DFT results

* amorphous Si3N4 with 4.3 NH2 and 4.3 NH per 100 Å² of surface, reaction BuNH2 → C4H10N* + H* (by N-H scission, opening one of the surface's Si-N bonds; BuNH2 = butylamine), supercell area of 1.16 nm²: optB88-vdW//r2SCAN+rVV10 (remark: r2SCAN+rVV10 missed its lab check on barriers; its edge-sharing tetrahedra may be unusually reactive; one patch of a glass that a learned potential made; the slab has a lower form) activation barrier from the adsorbed state 1.52 eV, apparent activation energy relative to the separated reactants 0.57 eV
* non-crystalline Ta2O5 with 4.7 surface OH groups per square nanometer, reaction OH* + BuSH → SBu* + H2O (BuSH = butanethiol), supercell area of 1.27 nm²: optB88-vdW//r2SCAN+rVV10 (remark: r2SCAN+rVV10 missed its lab check on barriers; a lower path may exist; one patch of a glass that a learned potential made; the slab has a lower form) activation barrier from the adsorbed state 1.17 eV, apparent activation energy relative to the separated reactants -0.23 eV